Calculated properties

Formula & Space group & System & Method & Remark & Result \\
\hline
tetragonal AlC2P & #122 & - & r2SCAN & - & G-modulus 172 GPa; E-modulus 406 GPa \\
triclinic CuAgP4 (copper silver phosphide) & #2 & (100) surface & r2SCAN & - & valence band maximum below the vacuum level 4.11 eV \\
hexagonal InGaSe3 (indium gallium selenide) & #169 & temperature: 300 & Boltzmann equation in r²SCAN+rVV10 & - & isotropically averaged lattice contribution to the thermal conductivity at room temperature (vdW-corrected r2SCAN) 1.8 W/(m K); smallest eigenvalue of the κL tensor at room temperature (r2SCAN-BTE) 1.72 W/(m K); κph anisotropy ratio (max/min, 300 K, r2SCAN-BTE) 1.14; mean fractional phonon linewidth at room temperature from r²SCAN Boltzmann transport calculations 2.00 %; proportion of κL due to wave-like phonon tunnelling at room temperature (Boltzmann equation, r2SCAN) 9.00 % \\
TlIO3 & R3m & - & r2SCAN & - & bulk modulus B 28 GPa \\
BeWO4 & I41/amd & - & r2SCAN & - & G-modulus 154 GPa; E-modulus 392 GPa \\
rhombohedral Y14N9S5 & #166 & - & r2SCAN & - & atomic volume 16.8 Å³/atom \\
CaLa3Te4 & Pm-3m & - & r²SCAN+rVV10, for the best-conducting or the mean polarisation & above a zero of ε1 at 1.67 eV that is too damped to count & energy of the lowest-lying plasmon mode for the most conducting or the mean polarization 10.09 eV \\
MnV5O12 & P1 & - & r²SCAN+U & - & atomic volume 9.8 Å³/atom \\
monoclinic Bi2Ti2O7 (bismuth titanium oxide) & #4 & - & r²SCAN+U & - & bulk modulus B 92 GPa \\
orthorhombic Cs2Zn3Te4 (cesium zinc telluride) & #72 & (001) surface & r2SCAN & may be polar & surface energy per unit area 0.69 J/m² \\
rhombohedral Hf2TiB4N & #166 & - & r2SCAN & - & electrical resistivity at 300 K 11.8 micro-ohm cm \\
trigonal Pt7Al3O6 (platinum aluminum oxide) & #164 & - & r2SCAN & - & calculated band-gap energy 0.00 eV \\